First-principles data

Task: estimate the detailed balance with unit sticking on rev-vdW-DF2 result for Hacac adsorbed on Mo(110) (Hacac: acetylacetone (enol)) (remark: this method missed its lab check on binding energies).
Answer: log10 of the desorption rate constant in s⁻¹ at 200 °C -7.6, log10 of the desorption rate constant in s⁻¹ at 300 °C -2.8 and log10 of the desorption rate constant in s⁻¹ at 400 °C 0.5